A surface O atom (bonded to 2 Hf; accepting an H bond from N; 0.1 Å below the adsorbate-free surface's top heavy atom) beside reacted Zr(NMe2)4 (turned into C8H26N4Zr (with H2 from the slab, on O)) on hydroxylated m-HfO2(001) at a bridging OH coverage of 7.6 nm⁻² (coverage = 0.95/nm2) was studied in HSE06 ΔSCF on r2SCAN+rVV10 geometries (remark: its lab check passed, but had no case like this; other products may be lower), where its core-level O 1s binding energy (from the vacuum level of the adsorbate-free surface, calibrated to one measured line) equals 534.15 eV and its core-level O 1s binding-energy shift (relative to the substrate's own line) equals -1.16 eV.

Within rev-vdW-DF2, the reaction Rh(acac)(cod)* + O* → Rh(CH3C(O)CHC(CH2)O)(cod)* + OH* on Rh(100) (acac: acetylacetonate, cod: 1,5-cyclooctadiene) (remark: this method missed its lab check) is found to have an activation barrier from the separately adsorbed reactants of 0.96 eV.